orthorhombic Ni2Si (space group Pnma), interstitial B (B_i), another low site, B next to 6 Ni and 3 Si, 1.30 Å from the nearest ideal Si site | r²SCAN | shortest B-Ni distance: 1.89 Å | shortest B-Si distance: 1.96 Å